{"formula": "CaY2Te4", "sg": "P2/m", "xc": "HSE06+SOC", "electrical conductivity per relaxation time σ/τ of the undoped material in its most conductive direction at 600 K [×10¹⁸ per Ω m s]": 0.00076, "electrical conductivity per relaxation time σ/τ of the undoped material in its most conductive direction at 900 K [×10¹⁸ per Ω m s]": 0.028, "undoped electrical conductivity normalised by relaxation time τ (second principal axis, 600 K) [×10¹⁸ per Ω m s]": 0.00061, "undoped electrical conductivity normalised by relaxation time τ (second principal axis, 900 K) [×10¹⁸ per Ω m s]": 0.022, "relaxation-time-normalized conductivity at 600 K (undoped, third-highest principal value) [×10¹⁸ per Ω m s]": 0.00030, "relaxation-time-normalized conductivity at 900 K (undoped, third-highest principal value) [×10¹⁸ per Ω m s]": 0.013}
{"formula": "Ag2CdS3SeSn", "sg": "Cm", "xc": "HSE06+SOC", "intrinsic σ/τ at 600 K [×10¹⁸ per Ω m s]": 6.9e-05, "intrinsic σ/τ at 900 K [×10¹⁸ per Ω m s]": 0.0055}